Calculated properties

Task: estimate the r2SCAN meta-GGA result for NaCr<sub>2</sub>NbO<sub>6</sub> (R3).
Answer: computed gap between occupied and unoccupied bands at the sampled k-points (may overestimate the band gap, reported as 0 below 0.1 eV) 1.79 eV

Q: What does DFT (PBE) give for InGa<sub>2</sub>AlO<sub>6</sub> (Cm) (at 6 GPa) (remark: doubtful)?
A: The hole conductivity effective mass (directional harmonic mean) is 1.520 mₑ.

Q: What does PBE+D3(BJ) give for TiSnNbS<sub>6</sub> (P3m1) (under uniaxial strain of +1% in the [11-20] direction)?
A: The density of electronic states g(E) within roughly 0.2 eV on either side of the Fermi level is 0.303 states/eV per atom, the strain energy is 0.773 meV/atom and the stress along the uniaxial loading direction (positive for tension) is 1.355 GPa.

Q: What does DFT (PBE) give for Pr<sub>11</sub>Mn<sub>4</sub>Hg<sub>9</sub> (Cmmm)?
A: The E<sub>f</sub> is -0.2 eV per atom.

Q: What does GFN1-xTB (tight binding) give for AlB<sub>7</sub>P<sub>8</sub> (Fmm2)?
A: The computed bandgap is 0.3 eV.

Q: What does DFT (PBEsol) give for scheelite calcium tungstate?
A: The computed bandgap is 4.0 eV.

Q: What does DFT-LDA give for FeCo<sub>2</sub>Ni (C2/m) (under uniaxial strain of +3% in the [010] direction)?
A: The density of electronic states g(E) within roughly 0.2 eV on either side of the Fermi level is 1.113 states/eV per atom, the average band velocity magnitude at E<sub>F</sub> is 2.541 10⁵ m/s, the spin polarization P close to the Fermi level is -69.28 % and the highest spin moment of any atom is 2.628 μ_B.

Task: estimate the DFT (PBEsol) result for Ga<sub>2</sub>PC<sub>2</sub> (I4/mmm).
Answer: volume per atom 11 Å³ per atom

Task: estimate the PBE+D3 result for Pb3Si3N8 (R3) (remark: doubtful: the gap is so narrow that the bands may be inverted).
Answer: hole conductivity effective mass (directional harmonic mean) 1.472 mₑ

Task: estimate the rev-vdW-DF2 result for AlP2N3 (C2/m) (+0.5% biaxial strain in the (001) plane).
Answer: lattice parameter along the a axis 13.73 Å, b-axis length 3.172 Å, cell length c 7.992 Å, crystal density 2.957 g/cm³, mean nearest-neighbour distance 1.719 Å and shortest N nearest-neighbour distance 1.660 Å

Task: estimate the DFT (PBE) result for Pt<sub>3</sub>Bi<sub>2</sub>Se<sub>2</sub> (I2<sub>1</sub>3) (under uniaxial strain of +2% in the [110] direction).
Answer: crystal density 11.77 g/cm³, mean nearest-neighbour distance 2.569 Å, shortest Pt nearest-neighbour distance 2.461 Å, longest Pt bond length in the first coordination shell 2.471 Å and average Poisson strain -0.829 %

Q: What does PBE0 give for LuScTa2O8 (C2) (-3% biaxial strain in the (001) plane)?
A: The computed E<sub>g</sub> (direct) is 6.212 eV.

Q: What does r2SCAN+rVV10 give for ZrSnTe<sub>4</sub> (P-3m1) (+1% (0001) biaxial strain)?
A: The density of electronic states g(E) within roughly 0.2 eV on either side of the Fermi level is 0.241 states/eV per atom.

Task: estimate the SevenNet-0 (machine-learned potential) result for GaInSb<sub>2</sub> (P3m1).
Answer: elastic constant C<sub>44</sub> 12.38 GPa

Task: estimate the rev-vdW-DF2 result for FeZnTe<sub>2</sub> (P-4m2).
Answer: highest spin moment of any atom 2.694 μ_B

Q: What does r2SCAN meta-GGA give for TiCoNi<sub>2</sub>Al<sub>2</sub> (Amm2) (under uniaxial strain of -1.6% in the [010] direction)?
A: The lattice parameter along the a axis is 4.049 Å, the b-axis length is 3.984 Å, the cell length c is 9.127 Å, the crystal density is 6.274 g/cm³, the mean nearest-neighbour distance is 2.412 Å and the shortest Ti nearest-neighbour distance is 2.432 Å.

Q: What does vdW-DF-C09 give for In<sub>3</sub>GaSbBi<sub>3</sub> (Pmm2) (under uniaxial strain of -0.5% in the [100] direction)?
A: The volume per atom is 29 Å³ per atom.

Task: estimate the DFT-LDA result for half-Heusler zirconium nickel tin (F-43m) (-2% (001) biaxial strain).
Answer: minimum optical phonon frequency ω<sub>min</sub> at the Γ point (imaginary modes negative) 196.6 1/cm

Q: What does DFT-LDA give for Cu<sub>2</sub>In (P6<sub>3</sub>/mmc) (using the Au<sub>2</sub>In cell parameters)?
A: The density of electronic states g(E) within roughly 0.2 eV on either side of the Fermi level is 0.309 states/eV per atom.

Task: estimate the DFT (PBEsol) result for K<sub>2</sub>MnF<sub>4</sub> (potassium tetrafluoromanganate(II)) (I4/mmm).
Answer: lattice parameter along the a axis 4.155 Å, cell length c 13.13 Å, crystal density 3.063 g/cm³ and mean nearest-neighbour distance 2.221 Å
In experiments on it, a = 4.171, c = 13.259 Å (K2NiF4 type, tetragonal, single crystal, 300 K, neutron diffraction) and the density is 3 g/cm³ (K2NiF4 type, pycnometry).

Q: What does DFT (PBEsol) give for Mg<sub>3</sub>Se<sub>2</sub>S (Cmc2<sub>1</sub>) (+1% (010) biaxial strain)?
A: The longest S bond length in the first coordination shell is 2.464 Å and the (010) out-of-plane strain is -1.111 %.

Task: estimate the HSE06@PBE result for Hg<sub>2</sub>MgZn<sub>3</sub>Se<sub>6</sub> (Cm).
Answer: computed bandgap 1.5 eV

Q: What does HSE06@PBE give for antifluorite potassium selenide?
A: The computed E<sub>g</sub> (direct) is 3.154 eV.

Task: estimate the DFT (PBEsol) result for chalcopyrite zinc germanium arsenide.
Answer: computed E<sub>g</sub> (direct) 0.147 eV
When it is measured, the band gap is 1.15 eV.